Computed values

| compound | symmetry | method | r²SCANh bandgap Eg [eV] | difference between the direct and fundamental band gaps (r2SCANh) [eV] |
|---|---|---|---|---|
| double perovskite Sr2CrOsO6 | R-3 | r2SCANh | 2.01 | 0.54 |
| YGeRuO6 | P-31c | r2SCANh | 2.23 | 0.19 |